First-principles data

Compound; Symmetry; Method; Remark; Result
Al2CoZr6; #189; r²SCAN; -; total magnetic moment per atom 0.1 μB per atom
Ti2S3; R-3; r²SCAN; -; "elastic stiffness constant C11 165 GPa; elastic stiffness constant C12 37.5 GPa; elastic stiffness constant C13 52.8 GPa; elastic stiffness constant C33 150 GPa; elastic stiffness constant C44 69.8 GPa; elastic stiffness constant C14 -0.1 GPa"
barium hexaferrite (Fe12BaO19); -; HSE; -; calculated VBM–CBM gap 2.7 eV
Os4CeB4; #86; r²SCAN; -; "per-atom electron population of the occupied Ce(5d) states 2.2; band center ε_5d − E_VBM of occupied Ce states -3.06 eV; per-atom electron population of the occupied Ce(4f) states 1.1; band center ε_4f − E_VBM of occupied Ce states -0.57 eV; per-atom electron population of the occupied Os(5d) states 6.8; band center ε_5d − E_VBM of occupied Os states -3.53 eV"
Pu2PaK3Se6; #12; HSE; -; calculated minimum direct energy gap 0.46 eV
Cr3GeC; Cmcm; r²SCAN; -; "d_NN(Cr–C) 1.99 angstrom; d_NN(Cr–Ge) 2.57 angstrom"
CuLaOTe; #129; r²SCAN; -; "abs(C_Q) for Cu 2.67 MHz; highest pure quadrupole resonance frequency of copper 1.34 MHz; electric field gradient (EFG) V_zz at oxygen nuclei 0.31 ×10²¹ V/m²; EFG asymmetry (O) 0.00; abs(C_Q) for O 0.189 MHz; highest pure quadrupole resonance frequency of oxygen 0.057 MHz"
Ti2NbGe6; C222; r²SCAN; -; "Drude plasma frequency 4.16 eV; v_F,rms 5.81 ×10⁵ m/s; λ × ρ_0 17.6 ×10⁻¹⁶ Ω m²; minimum plasma energy ħω_p 3.96 eV; largest intraband plasma frequency 4.31 eV; ρ × λ (best axis) 16.2 ×10⁻¹⁶ Ω m²"
Cu4ScLa; #191; r²SCAN; metallic, and in good metals electrons carry most of the heat; "bulk modulus divided by modulus of rigidity 3.97; longitudinal sound velocity 4.13 km s⁻¹; transverse elastic wave velocity v_t 1.79 km s⁻¹; Debye sound velocity v_D 2.02 km s⁻¹; Θ_D 230 K; minimum lattice thermal conductivity 0.62 W/(m K)"
PdNb14Ta; #65; r²SCAN; -; "per-atom electron population of the occupied Ta(5d) states 4.0; barycentre of the filled part of the Ta 5d band referenced to the Fermi energy -1.66 eV; per-atom electron population of the occupied Nb(4d) states 4.2; barycentre of the filled part of the Nb 4d band referenced to the Fermi energy -1.71 eV; per-atom electron population of the occupied Pd(4d) states 9.1; barycentre of the filled part of the Pd 4d band referenced to the Fermi energy -3.91 eV"
Sr3GdSb3; Cc; r2SCAN+rVV10; -; electron effective mass 1.30 m_0
In3Ba2Ge; #8; r²SCAN; -; "interband ε_2 at 0.5 eV 25; interband ε_2 at 0.75 eV 24; interband ε_2 at 1 eV 20; interband ε_2 at 1.25 eV 21; interband ε_2 at 1.5 eV 19; interband ε_2 at 2 eV 20"